{"compound": "Al self-diffusion along the Σ19 (331)[1-10] symmetric tilt grain boundary in fcc Al", "method": "DFT (r2SCAN)", "remark": "this method missed its lab check", "formation energy of the Al vacancy [eV]": 0.56, "formation energy of the Al self-interstitial [eV]": 0.50}
{"compound": "Al self-diffusion along the coherent interface of Al(111) with Ti-terminated TiN(111)", "system": "near-coincidence 1:1 cell, rotated through 0°, TiN layer under -5.6% and -5.6% in-plane strain", "method": "RPBE", "remark": "the same calculation in r2SCAN missed its lab check; an idealized interface", "formation energy of the Al vacancy [eV]": 0.63}